Calculated properties

| Formula | Symmetry | Theory | Bader volume averaged over Rb sites [Å3] | Bader volume averaged over In sites [Å3] | Bader volume averaged over Np sites [Å3] | Bader volume averaged over Cl sites [Å3] |
|---|---|---|---|---|---|---|
| Cl6 In1 Np1 Rb1 | P42nm, tetragonal | r²SCAN+U | 29.0 | 32.4 | 18.5 | 36.1 |